compound; system; functional; remark; transition level above valence band of monolayer WS2 (+1/0) [eV]
O vacancy with added NH near the interface of amorphous HfO2 on single-layer WS2; at a depth of 1.1 Å in amorphous HfO2 from interface 1; r2SCAN+rVV10; "one site in one model; a metastable level in HSE06; the glass itself may hold the carrier; the same calculation in HSE06 missed its lab check"; 0.21